At the PBE+D3(BJ) level, SbVTe4 (P-6m2) shows a DOS within ~0.2 eV of EF of 0.526 states/eV per atom, a spin polarisation near the Fermi level of -26.80 % and a maximum site-projected spin moment of 0.914 μB.

According to DFT (PBE), InZn2LiTe4 (I-42m, no. 121) (under an applied pressure of 0.5 GPa) has a harmonic average of the effective mass of holes over crystal directions of 0.265 mₑ.

According to DFT (PBEsol), PbGe5 (C2/m, no. 12) has a DOS within ~0.4 eV of EF of 0.207 states/eV per atom.

At the PET-OMAD-S (machine-learned potential) level, tetragonal CsO2 (I4/mmm) shows a softest optical mode frequency at q = 0 (negative if unstable) of 126.5 cm^-1.